Simulation summary

cubic dilithium sulfide, +2% biaxial strain parallel to (001) by CHGNet 0.3.0+D3(BJ) (machine-learned potential) -> energy relative to the unstrained structure 2.281 meV/atom, half-trace of the in-plane stress tensor (compression negative) 1.382 GPa